Relaxed structures from a DFT study of interstitial O near the interface of HfO2/SiO2 on Si(110)

They can include metastable forms and reference structures, such as a clean host or a free molecule. Learned potentials proposed many of the starting structures, and made any amorphous part.

A periodic cell (H8Hf68O261Si244, charge -2), relaxed in HSE06:
581
Lattice="10.8885 11.549 0 -10.8885 11.549 0 -0.6497 0.8591 35.8661" pbc="T T T"
Si 2.376 17.358 0.138
Si 2.377 5.848 0.204
Si 2.545 9.859 0.249
Si -2.875 6.005 0.263
Si 1.17 7.912 0.339
Si -4.213 7.957 0.282
Si 6.687 7.959 0.265
Si -8.381 9.824 0.254
Si 7.88 10.021 0.344
Si -4.167 15.482 0.323
Si -2.904 17.523 0.253
Si 1.137 19.413 0.268
Si -3.031 10.016 0.373
Si 6.764 15.506 0.358
Si -4.437 11.916 0.511
Si 6.488 11.918 0.543
Si -2.816 13.571 0.502
Si 8.096 13.585 0.53
Si -8.346 13.662 0.503
Si 2.579 13.661 0.471
Si 1.089 15.454 0.547
Si 1.085 3.934 0.562
Si -9.684 11.742 0.585
Si 1.214 11.756 0.557
Si 3.91 5.949 2.098
Si 3.895 17.489 2.07
Si -5.619 7.885 2.196
Si 5.288 7.895 2.191
Si -7.037 9.776 2.231
Si 3.874 9.789 2.231
Si -1.566 5.975 2.268
Si -0.183 7.913 2.295
Si -1.587 9.842 2.289
Si -5.555 15.598 2.269
Si 5.342 15.61 2.275
Si -1.581 17.505 2.253
Si -0.188 19.438 2.254
Si -1.578 21.38 2.27
Si -1.462 2.084 2.431
Si -5.744 11.736 2.398
Si -0.147 11.709 2.447
Si 5.168 11.742 2.417
Si -1.484 13.632 2.411
Si -6.983 13.714 2.395
Si 3.923 13.715 2.379
Si -0.218 15.586 2.447
Si -0.216 4.049 2.464
Si 10.743 11.697 2.472
Si 2.575 5.979 4.123
Si 2.569 17.52 4.104
Si -2.897 5.99 4.203
Si -4.296 7.88 4.165
Si 1.172 7.884 4.216
Si 6.601 7.88 4.164
Si -8.346 9.777 4.206
Si -2.92 9.797 4.223
Si 2.55 9.787 4.2
Si 7.979 9.793 4.211
Si -4.276 11.722 4.236
Si 6.63 11.723 4.249
Si -4.248 15.608 4.221
Si 6.644 15.614 4.227
Si -2.898 17.531 4.198
Si 1.163 19.423 4.19
Si 1.189 4.083 4.317
Si -9.659 11.721 4.318
Si 1.227 11.727 4.298
Si -8.369 13.697 4.282
Si -2.928 13.654 4.254
Si 2.525 13.698 4.263
Si 7.968 13.66 4.262
Si 1.183 15.625 4.304
Si -1.546 5.983 6.134
Si 3.899 5.972 6.098
Si -5.628 7.881 6.1
Si 5.264 7.884 6.097
Si -6.973 9.803 6.13
Si -1.548 9.804 6.148
Si 3.919 9.808 6.126
Si -5.63 11.74 6.144
Si 5.265 11.741 6.149
Si 3.918 13.678 6.15
Si -5.618 15.605 6.131
Si 5.269 15.605 6.131
Si -1.547 17.527 6.129
Si 3.893 17.518 6.086
Si -0.165 19.432 6.139
Si -1.543 21.35 6.142
Si -1.537 2.124 6.179
Si -0.183 4.063 6.226
Si -0.165 7.888 6.154
Si -0.185 11.735 6.156
Si 10.704 11.735 6.169
Si -6.972 13.679 6.162
Si -1.542 13.669 6.173
Si -0.185 15.607 6.216
Si -2.916 5.981 8.037
Si -4.296 7.886 8.029
Si 6.596 7.887 8.025
Si -9.674 11.741 8.033
Si 1.211 11.741 8.023
Si -2.914 17.53 8.035
Si 1.195 4.049 8.144
Si 2.565 5.963 8.067
Si 1.215 7.902 8.061
Si -8.319 9.819 8.069
Si -2.93 9.805 8.066
Si 2.57 9.821 8.063
Si 7.962 9.805 8.06
Si -4.274 11.749 8.06
Si 6.619 11.749 8.065
Si -8.328 13.68 8.08
Si -2.904 13.675 8.102
Si 2.56 13.677 8.067
Si 7.987 13.677 8.105
Si -4.265 15.598 8.056
Si 1.194 15.595 8.133
Si 6.622 15.598 8.056
Si 2.563 17.51 8.059
Si 1.214 19.449 8.052
Si -1.487 5.998 9.897
Si 5.236 7.887 9.947
Si -0.205 11.729 9.861
Si -1.484 17.549 9.895
Si -0.199 23.278 9.871
Si -1.494 2.124 10.011
Si 3.904 5.933 10.029
Si -5.655 7.888 9.952
Si -0.151 7.919 9.965
Si -6.993 9.827 10.034
Si -1.551 9.817 9.973
Si 3.897 9.827 10.028
Si -5.635 11.753 9.974
Si 5.256 11.753 9.977
Si -7.006 13.689 10.026
Si -1.498 13.672 10.01
Si 3.88 13.686 10.015
Si -5.591 15.58 10.001
Si 5.292 15.578 9.996
Si 3.9 17.482 10.024
Si -0.147 19.47 9.962
Si -1.547 21.368 9.969
Si -0.173 4.074 10.073
Si -0.174 15.621 10.062
Si 1.109 11.733 11.743
Si -2.816 6.004 11.784
Si -4.197 7.886 11.776
Si 6.696 7.884 11.767
Si -9.772 11.733 11.755
Si -4.231 11.772 11.845
Si 6.658 11.773 11.85
Si 2.354 13.72 11.839
Si -4.039 15.58 11.795
Si 6.845 15.575 11.787
Si -2.804 17.556 11.789
Si 1.229 7.867 11.873
Si -2.862 9.829 11.939
Si 8.025 9.83 11.93
Si -8.531 13.723 11.852
Si 1.235 19.423 11.873
Si 2.537 5.944 11.983
Si -8.37 9.847 11.98
Si 2.504 9.844 11.962
Si -2.796 13.611 11.974
Si 8.098 13.611 11.97
Si 2.533 17.494 11.978
Si 1.019 4.076 12.127
Si 1.017 15.622 12.114
Si -5.522 15.663 13.518
Si 5.361 15.658 13.507
Si -5.74 11.999 13.6
Si 5.137 11.988 13.596
Si -7.058 13.906 13.594
Si 3.826 13.9 13.58
Si -5.505 8.014 13.684
Si 5.38 8.021 13.665
Si 4.083 9.926 13.734
Si -0.142 11.726 13.693
Si -0.139 23.27 13.701
Si -1.626 5.998 13.786
Si 4.069 6.019 13.79
Si -0.091 7.78 13.78
Si -1.402 9.694 13.843
Si -6.784 9.934 13.761
Si -1.609 17.557 13.792
Si 4.066 17.564 13.785
Si -0.078 19.349 13.787
Si -1.407 21.248 13.831
Si -1.674 1.91 14.099
Si -0.46 4.003 14.147
Si -1.68 13.452 14.105
Si -0.46 15.545 14.13
O -9.664 11.867 14.665
O 1.221 11.907 14.654
H -5.006 12.265 14.837
H -2.618 6.207 14.876
O 6.359 8.368 14.931
H 5.848 12.232 14.851
H -2.609 17.762 14.876
O -4.524 8.332 14.957
O 3.286 14.344 15.102
O -7.596 14.351 15.117
O 0.812 7.769 15.183
O -5.259 15.521 15.182
O 5.625 15.513 15.169
O 0.837 19.396 15.18
O 3.509 5.49 15.275
O -2.14 9.327 15.273
O 3.504 17.03 15.268
O -2.14 20.893 15.265
O -6.99 9.726 15.389
O 3.851 9.695 15.356
O -2.631 13.026 15.403
O 8.231 13.047 15.373
O 0.238 15.781 15.624
O 0.216 4.252 15.652
Si -6.779 15.599 15.843
Si 4.105 15.589 15.829
Si -3.616 9.237 15.94
Si 7.271 9.251 15.928
O -4.03 10.804 16.079
O 6.86 10.815 16.096
Si 1.25 11.539 16.218
Si -9.627 11.562 16.243
O 0.444 10.143 16.294
O 0.434 21.732 16.397
Si 0.913 8.618 16.547
Si -3.253 12.128 16.635
Si 7.629 12.158 16.62
Si 0.929 20.2 16.575
Si -7.427 9.937 16.913
Si 3.435 9.902 16.886
O 2.694 11.344 16.896
O -8.177 11.374 16.908
O -10.34 12.75 17.001
O 0.493 12.664 17.024
Si -0.164 4.522 17.194
O 2.405 8.673 17.165
Si -0.149 16.052 17.165
O 2.429 20.257 17.177
O -1.525 5.394 17.342
O 7.176 8.506 17.332
O -1.504 16.935 17.305
O -3.71 8.528 17.364
O -6.837 15.497 17.424
O 4.051 15.476 17.409
O -4.329 12.963 17.529
O 6.55 12.995 17.509
O -2.095 11.627 17.645
O 8.819 11.687 17.603
O -0.068 8.077 17.676
O -0.033 19.587 17.68
O -0.478 3.181 18.027
O 1.012 5.293 17.989
O -0.472 14.706 17.985
O 1.029 16.818 17.956
O 4.509 9.918 18.087
O -6.358 9.969 18.123
Si 0.502 1.968 18.401
Si 0.478 13.481 18.395
O -3.849 5.935 18.639
O -3.822 17.467 18.621
Si -2.263 5.79 18.705
Si -2.235 17.325 18.676
O -8.943 13.932 19.012
O 1.939 13.86 18.985
O -1.903 7.363 19.147
Si -4.342 13.374 19.108
Si 6.534 13.398 19.093
O -1.892 18.901 19.131
Hf -4.03 7.972 19.213
Si -0.409 8.037 19.235
Hf -4.012 19.522 19.187
Si -0.394 19.57 19.24
O -3.569 14.748 19.312
O 7.305 14.775 19.305
Hf 3.673 15.303 19.343
Hf -7.22 15.324 19.359
Hf -1.778 11.149 19.527
Hf 9.151 11.156 19.467
O -0.065 1.032 19.621
Si 1.227 5.568 19.597
O -0.116 12.588 19.644
Si 1.235 17.086 19.566
O 4.805 7.945 19.695
O -6.083 7.981 19.703
Si 4.257 9.516 19.665
Si -6.633 9.553 19.695
O -5.859 13.631 19.719
O 5.029 13.641 19.733
O 2.811 5.584 19.804
O 7.751 9.671 19.839
O 2.818 17.125 19.771
O -3.177 9.652 19.918
O 7.303 12.219 19.94
O -0.476 21.027 19.932
O 0.592 7.024 19.974
O -0.514 9.46 19.988
O -3.606 12.198 19.997
O -1.854 16.537 20.031
O 0.586 18.526 19.969
O -1.908 5.038 20.088
O -8.128 9.847 20.151
O 2.769 9.815 20.157
O 0.586 15.886 20.422
O 0.538 4.431 20.496
O -5.847 16.391 20.495
O 5.018 16.398 20.484
Hf -3.901 4.593 20.714
O 5.289 10.199 20.691
Hf -3.858 16.145 20.704
O -5.63 10.211 20.78
O -4.174 6.766 21.033
O -4.147 18.318 20.983
Hf -9.251 13.04 21.078
Hf 1.622 13.049 21.059
O -7.862 14.545 21.145
O 3.012 14.53 21.105
Hf 4.559 6.688 21.485
O 9.08 11.358 21.488
Hf 4.523 18.255 21.475
Hf 6.951 10.85 21.594
O -1.844 11.277 21.561
Hf -3.948 10.792 21.697
O -7.671 12.057 21.73
O 3.173 12.067 21.785
Hf -6.243 13.637 21.897
Hf -0.768 16.124 21.899
Hf -0.794 4.838 21.959
O -10.14 11.237 21.988
O 0.738 11.23 21.998
Hf 4.594 13.691 21.989
O 6.387 14.649 22.036
O -4.46 14.655 22.026
O -1.285 19.147 22.042
O 3.111 19.56 22.023
O -1.339 7.393 22.137
O 3.146 7.99 22.076
Hf -8.365 10.038 22.181
Hf 2.506 10.027 22.164
Hf -0.836 21.093 22.243
Hf -0.884 9.423 22.284
O -2.721 16.664 22.425
O -2.863 5.061 22.524
O -3.057 9.208 22.633
O 7.805 9.297 22.558
O 5.653 12.047 22.62
O -1.487 14.36 22.637
O -1.386 3.037 22.742
O -5.138 12.126 22.701
O 1.051 2.158 22.838
O 1.014 13.779 22.798
O 3.429 17.157 22.793
Hf -3.064 18.751 22.753
O 3.512 5.586 22.878
Hf -3.172 7.13 22.88
O 0.514 17.119 22.909
O 0.615 5.593 23.004
O 0.977 8.79 22.955
O 0.984 20.385 22.973
O 5.678 7.444 23.087
O -5.266 7.471 23.137
Hf -0.776 0.975 23.222
Hf -0.695 12.431 23.238
Hf 1.784 18.538 23.44
Hf 1.853 7.009 23.533
O 3.814 10.075 23.75
O 8.195 12.635 23.737
O 3.779 14.484 23.709
Hf 7.582 14.564 23.738
O -7.085 10.084 23.771
O -6.924 14.28 23.756
Hf -3.343 14.397 23.771
O -1.045 10.503 23.922
O -2.601 12.458 23.91
O -1.125 22.145 23.895
O -4.806 16.168 24.343
Hf -6.773 16.211 24.524
O 6.014 16.24 24.471
Hf 4.912 8.524 24.612
O 6.31 10.174 24.642
O -4.596 10.283 24.624
Hf 4.989 11.73 24.584
Hf 4.039 16.467 24.575
Hf -6.018 8.626 24.655
Hf -5.879 11.988 24.721
Hf 1.941 13.913 24.726
O -2.5 18.358 24.671
O -2.483 6.639 24.763
O 6.09 13.447 24.83
Hf -9.05 13.819 24.786
O 3.377 18.681 24.816
O 3.36 7.232 24.91
O 0.087 1.241 25.024
O 0.253 12.698 24.995
O 2.138 4.26 25.209
O -7.859 12.327 25.208
O 3.158 12.38 25.249
O -4.494 13.393 25.205
O 2.136 15.879 25.285
O 0.736 18.38 25.282
O 0.731 6.84 25.407
Hf 8.249 10.56 25.447
Hf -2.676 10.726 25.41
O -2.549 15.313 25.354
O -2.881 3.52 25.661
Hf -3.682 17.027 25.861
O -4.962 18.658 25.917
O -4.937 7.062 26.013
O -1.449 9.2 25.95
O -1.229 20.793 25.972
Hf -3.695 5.431 26.06
Hf -1.074 7.359 26.138
Hf -1.04 18.92 26.089
O 8.777 12.133 26.464
O -6.309 9.132 26.623
O 4.534 9.214 26.583
O 5.252 11.79 26.644
O -1.942 12.29 26.558
O -6.859 16.892 26.552
O -5.969 11.594 26.661
O 3.937 16.978 26.686
Hf 1.871 5.611 26.796
O 1.618 13.613 26.846
Hf 6.56 13.866 26.764
O -9.408 13.602 26.901
Hf 1.764 17.382 26.864
Hf -3.152 14.033 27.018
O 7.368 9.894 27.132
O -3.569 10.231 27.123
Hf 0.049 12.025 27.077
Hf -11.074 12.153 27.1
O -6.773 14.082 27.122
O 4.482 14.118 27.163
O -4.459 15.732 27.213
O -9.249 10.859 27.328
O -2.31 17.759 27.257
O -2.251 6.151 27.357
Hf 4.516 7.278 27.396
O 1.799 10.814 27.368
Hf -7.712 12.354 27.438
Hf 3.315 12.41 27.407
O 6.295 15.784 27.445
Hf -6.314 7.29 27.498
O 0.226 16.301 27.544
O 0.229 4.761 27.622
O 2.496 7.461 27.646
O 2.577 19.157 27.675
O 0.067 19.015 27.782
Hf 5.689 10.189 27.932
O -0.136 7.524 28.005
Hf -5.252 10.247 27.978
O -1.882 14.958 28.077
Hf 1.212 9.012 28.296
Hf -6.25 15.55 28.253
Hf 1.144 20.626 28.263
O 2.612 4.472 28.395
Hf 4.405 15.696 28.433
O -0.454 1.853 28.529
O -0.467 10.37 28.465
O 2.489 16.161 28.509
O -0.528 22.07 28.486
O 6.813 13.1 28.559
O -4.253 13.294 28.553
Hf 1.031 14.675 28.615
Hf 1.104 3.081 28.729
O -0.07 13.034 28.665
O 5.329 8.459 28.895
Hf -1.462 16.796 28.861
O -5.877 17.53 28.907
Hf -1.058 5.73 29.004
O -5.454 8.476 28.981
O 4.277 11.441 29.029
O -6.69 11.384 29.071
O 4.987 17.552 29.079
O 2.752 13.513 29.2
O -8.344 13.317 29.357
O -2.75 11.483 29.524
O -2.557 4.651 29.75
Si -1.401 10.651 29.781
O 8.062 11.264 29.814
Si -1.344 22.182 29.885
Si 7.303 12.679 30.025
Si -3.645 12.758 29.956
O 1.789 8.941 30.117
O 0.052 15.701 30.132
O -3.04 16.3 30.067
O 1.708 20.537 30.107
O 0.259 4.377 30.183
O -1.956 9.248 30.288
O -6.16 14.764 30.309
O 4.732 14.848 30.347
O -1.511 20.683 30.347
O -1.229 18.166 30.366
Hf 5.428 7.113 30.533
O -1.139 6.858 30.631
Hf -6.81 12.655 30.61
Hf 4.102 12.717 30.586
Hf -5.535 7.2 30.673
O -2.663 13.781 30.708
O 8.299 13.761 30.666
O -0.481 11.359 30.904
O -4.878 12.325 30.898
O -3.646 19.181 30.933
O -0.424 23.036 30.904
O 6.009 12.446 30.96
Si -2.7 3.77 31.082
Si -2.049 19.344 31.05
O -3.686 7.478 31.19
Si -2.152 7.957 31.21
O 4.057 8.267 31.331
Si -2.873 15.28 31.281
O -6.946 8.345 31.388
Si 2.485 8.432 31.501
Si 2.352 20.021 31.503
O 0.434 2.321 31.707
Si 0.071 3.903 31.735
Si -0.028 15.343 31.718
Si -5.746 15.52 31.73
Si 5.21 15.611 31.738
O -6.016 17.078 31.656
O 0.371 13.771 31.786
O 4.789 17.138 31.765
O 1.813 7.024 31.943
O 6.811 15.523 31.896
O 1.713 18.59 31.93
O -1.482 4.094 32.126
O 3.24 11.838 32.129
O -7.592 11.752 32.177
Si -0.257 12.325 32.157
Si -11.091 12.443 32.16
O -4.211 15.27 32.189
O -1.552 15.586 32.207
O 1.074 16.155 32.596
O -1.813 19.666 32.634
O 1.092 4.659 32.733
O -1.83 8.415 32.737
O 2.169 9.464 32.693
O 1.987 21.036 32.703
O -6.634 14.644 32.811
O 4.461 14.647 32.84
O -1.657 12.521 32.947
O 9.287 12.641 32.951
Si 2.297 11.003 33.138
O 0.813 11.625 33.136
Si 1.287 6.201 33.209
Si -8.613 11.001 33.163
O -10.026 11.777 33.164
Si 1.267 17.668 33.159
O -0.176 6.651 33.703
O -0.177 18.036 33.767
Si -1.316 19.127 34.032
Si -1.305 7.724 34.072
Si -6.606 14.585 34.433
O 2.266 6.412 34.51
Si -1.948 12.639 34.514
Si 8.942 12.683 34.512
Si 4.355 14.602 34.456
O 2.272 17.874 34.452
O -8.149 10.907 34.734
O 2.756 10.953 34.715
O -2.521 18.417 34.849
O -2.495 6.949 34.853
H 5.126 8.804 34.949
O 8.149 11.317 34.906
O -2.763 13.983 34.93
O 8.123 14.023 34.935
O 2.812 14.607 34.94
O -0.662 20.312 34.941
H -5.761 8.793 34.956
O -0.636 8.85 35.026
O -2.726 11.283 34.958
O -5.896 13.228 34.992
O 5.028 13.237 35.03
O -8.128 14.586 34.971
O -5.835 15.928 34.951
O 5.107 15.95 34.98
O -0.524 12.778 35.23
O -0.55 1.234 35.278
H -0.517 4.629 35.297
H -0.522 16.09 35.301
